Computed values

Crystal & Functional & Distance to the nearest Al atom (at the easiest hop's saddle) [Å] & Height above the clean surface's outermost atom (at the easiest hop's saddle) [Å] & Magnitude of its Hirshfeld spin moment (at the easiest hop's saddle) [μB] \\
\hline
a single H adatom on Al(100) & r2SCAN+rVV10 & 1.60 & 1.52 & 0.00 \\